Computed values

Crystal  Case  Functional  Remark  Log10 of the uptake rate on Mo(110) over that on HfO2 (250 °C)
bare Mo(110) surface relative to amorphous HfO₂ with 6.7 OH nm⁻²  initial uptake of MoCl5 after the inhibitor butylphosphonic acid (100 Pa; a layer with a one-molecule gap in each cell wherever it stays), at 10 Pa precursor  transition-state theory on r2SCAN+rVV10 (no better than guessing on published processes)  this method missed its lab check on sticking probabilities; first steps on ideal surfaces, not a film's selectivity; one patch of a glass that a learned potential made; this approach missed its lab check on selectivity; uptake on HfO2 is rough  0.0